{"formula": "F2I2O6Sn", "sg": "P21, monoclinic", "xc": "r²SCAN+rVV10 and r²SCAN", "remark": "signs depend on the cell's orientation", "piezoelectric modulus d34 [pC/N]": -5.1, "piezoelectric modulus d36 [pC/N]": 3.8}
{"formula": "K6MgO4", "sg": "P63mc", "xc": "r2SCAN", "remark": "signs depend on the cell's orientation", "piezoelectric modulus d15 [pC/N]": -1.5, "piezoelectric modulus d31 [pC/N]": 1.7, "piezoelectric modulus d33 [pC/N]": -3.7}
{"formula": "ordered Sn0.75Ge0.25S", "sg": "Pm, monoclinic", "xc": "r²SCAN+rVV10 and r²SCAN", "remark": "signs depend on the cell's orientation", "piezoelectric modulus d31 [pC/N]": 0.7, "piezoelectric modulus d32 [pC/N]": -0.7, "piezoelectric modulus d33 [pC/N]": -9.3, "piezoelectric modulus d35 [pC/N]": -2.4}
{"formula": "AlIn2O6Sc", "sg": "R3, rhombohedral", "xc": "r2SCAN", "remark": "signs depend on the cell's orientation", "piezoelectric modulus d11 [pC/N]": 0.2, "piezoelectric modulus d14 [pC/N]": -1.0, "piezoelectric modulus d15 [pC/N]": -3.2, "piezoelectric modulus d22 [pC/N]": -0.2, "piezoelectric modulus d31 [pC/N]": 0.7, "piezoelectric modulus d33 [pC/N]": -6.4}
{"formula": "Ca3In2O6", "sg": "Pmc21", "xc": "r2SCAN", "remark": "signs depend on the cell's orientation", "piezoelectric modulus d15 [pC/N]": 0.3, "piezoelectric modulus d24 [pC/N]": -1.4, "piezoelectric modulus d31 [pC/N]": 2.0, "piezoelectric modulus d32 [pC/N]": 0.3, "piezoelectric modulus d33 [pC/N]": -6.8}
{"formula": "Ba3MgMo2O9", "sg": "C2", "xc": "r²SCAN+U and HSE06", "remark": "signs depend on the cell's orientation", "piezoelectric modulus d34 [pC/N]": -3.0, "piezoelectric modulus d36 [pC/N]": 2.9}
{"formula": "BaN7Si4Y", "sg": "P63mc, hexagonal", "xc": "r2SCAN", "remark": "signs depend on the cell's orientation", "piezoelectric modulus d15 [pC/N]": -1.3, "piezoelectric modulus d31 [pC/N]": -0.7, "piezoelectric modulus d33 [pC/N]": 0.8}
{"formula": "monoclinic Ca2Nb2O7", "xc": "r2SCAN", "remark": "signs depend on the cell's orientation", "piezoelectric modulus d14 [pC/N]": -0.8, "piezoelectric modulus d16 [pC/N]": 5.0, "piezoelectric modulus d21 [pC/N]": -2.8, "piezoelectric modulus d22 [pC/N]": 8.6, "piezoelectric modulus d23 [pC/N]": -2.2, "piezoelectric modulus d25 [pC/N]": 0.3}
{"formula": "defect chalcopyrite Al2CdSe4", "xc": "r²SCAN+rVV10 and r²SCAN", "remark": "signs depend on the cell's orientation", "piezoelectric modulus d14 [pC/N]": -6.6, "piezoelectric modulus d15 [pC/N]": -1.8, "piezoelectric modulus d31 [pC/N]": -1.5, "piezoelectric modulus d36 [pC/N]": -7.7}
{"formula": "LiNdO6Ti2", "sg": "Pmc21, orthorhombic", "xc": "r2SCAN", "remark": "signs depend on the cell's orientation", "piezoelectric modulus d15 [pC/N]": -16.9, "piezoelectric modulus d24 [pC/N]": -61.9, "piezoelectric modulus d31 [pC/N]": 9.6, "piezoelectric modulus d32 [pC/N]": -2.0, "piezoelectric modulus d33 [pC/N]": -25.0}
{"formula": "O5TaTe", "sg": "P1, triclinic", "xc": "r2SCAN", "remark": "signs depend on the cell's orientation", "piezoelectric modulus d31 [pC/N]": -0.1, "piezoelectric modulus d32 [pC/N]": 5.7, "piezoelectric modulus d33 [pC/N]": -1.7, "piezoelectric modulus d34 [pC/N]": -3.1, "piezoelectric modulus d35 [pC/N]": -0.4, "piezoelectric modulus d36 [pC/N]": -9.4}
{"formula": "AsCa2O7V", "sg": "Cm, monoclinic", "xc": "r2SCAN", "remark": "signs depend on the cell's orientation", "piezoelectric modulus d11 [pC/N]": -1.3, "piezoelectric modulus d12 [pC/N]": 0.3, "piezoelectric modulus d13 [pC/N]": 0.6, "piezoelectric modulus d15 [pC/N]": 1.1, "piezoelectric modulus d24 [pC/N]": -1.4, "piezoelectric modulus d26 [pC/N]": -1.2}
{"formula": "CdZnS2", "sg": "Pmc21", "xc": "r2SCAN", "remark": "signs depend on the cell's orientation", "piezoelectric modulus d15 [pC/N]": -8.6, "piezoelectric modulus d24 [pC/N]": -7.9, "piezoelectric modulus d31 [pC/N]": -2.4, "piezoelectric modulus d32 [pC/N]": -3.2, "piezoelectric modulus d33 [pC/N]": 4.9}
{"formula": "ordered W0.75Mo0.25Se2", "sg": "P-6m2, hexagonal", "xc": "r²SCAN+rVV10 and r²SCAN", "remark": "signs depend on the cell's orientation", "piezoelectric modulus d22 [pC/N]": -0.3}
{"formula": "LaBSe3", "sg": "Pna21", "xc": "r2SCAN", "remark": "signs depend on the cell's orientation", "piezoelectric modulus d15 [pC/N]": -10.2, "piezoelectric modulus d24 [pC/N]": -3.7, "piezoelectric modulus d31 [pC/N]": -5.9, "piezoelectric modulus d32 [pC/N]": -0.3, "piezoelectric modulus d33 [pC/N]": 3.9}
{"formula": "GeMnNa2O4", "sg": "Pc, monoclinic", "xc": "r²SCAN+U and HSE06", "remark": "signs depend on the cell's orientation", "piezoelectric modulus d11 [pC/N]": -17.7, "piezoelectric modulus d12 [pC/N]": 3.4, "piezoelectric modulus d13 [pC/N]": 11.7, "piezoelectric modulus d15 [pC/N]": 0.1, "piezoelectric modulus d24 [pC/N]": 0.2, "piezoelectric modulus d26 [pC/N]": 13.8}
{"formula": "O4WY", "sg": "C2, monoclinic", "xc": "r²SCAN+U and HSE06", "remark": "signs depend on the cell's orientation", "piezoelectric modulus d34 [pC/N]": 11.5, "piezoelectric modulus d36 [pC/N]": -3.6}
{"formula": "CrO6SbSn", "sg": "P42nm, tetragonal", "xc": "r²SCAN+U and HSE06", "remark": "signs depend on the cell's orientation", "piezoelectric modulus d15 [pC/N]": -0.3, "piezoelectric modulus d31 [pC/N]": -0.1, "piezoelectric modulus d33 [pC/N]": 0.2}
{"formula": "Mg2O8SrV2", "sg": "I41cd, tetragonal", "xc": "r2SCAN", "remark": "signs depend on the cell's orientation", "piezoelectric modulus d15 [pC/N]": -4.5, "piezoelectric modulus d31 [pC/N]": -0.1, "piezoelectric modulus d33 [pC/N]": -4.1}
{"formula": "Cl3NPr4S3", "sg": "P63mc, hexagonal", "xc": "r2SCAN", "remark": "signs depend on the cell's orientation", "piezoelectric modulus d15 [pC/N]": 5.6, "piezoelectric modulus d31 [pC/N]": 0.9, "piezoelectric modulus d33 [pC/N]": -1.4}
{"formula": "Pb5Zr4TiO15", "sg": "Cm", "xc": "r2SCAN", "remark": "signs depend on the cell's orientation", "piezoelectric modulus d31 [pC/N]": 34.2, "piezoelectric modulus d32 [pC/N]": 5.3, "piezoelectric modulus d33 [pC/N]": -42.2, "piezoelectric modulus d35 [pC/N]": 24.3}
{"formula": "Ca3Mn2O8Sr", "sg": "P4mm, tetragonal", "xc": "r²SCAN+U and HSE06", "remark": "signs depend on the cell's orientation", "piezoelectric modulus d15 [pC/N]": 3.4, "piezoelectric modulus d31 [pC/N]": 0.1, "piezoelectric modulus d33 [pC/N]": -1.0}
{"formula": "RbAu(IO3)4", "sg": "C2", "xc": "r2SCAN", "remark": "signs depend on the cell's orientation", "piezoelectric modulus d34 [pC/N]": -30.9, "piezoelectric modulus d36 [pC/N]": -16.7}
{"formula": "O24P6Ta3W", "sg": "R3, rhombohedral", "xc": "r²SCAN+U and HSE06", "remark": "signs depend on the cell's orientation", "piezoelectric modulus d11 [pC/N]": 0.2, "piezoelectric modulus d14 [pC/N]": 1.0, "piezoelectric modulus d15 [pC/N]": -0.7, "piezoelectric modulus d22 [pC/N]": -0.7, "piezoelectric modulus d31 [pC/N]": -1.1, "piezoelectric modulus d33 [pC/N]": 1.4}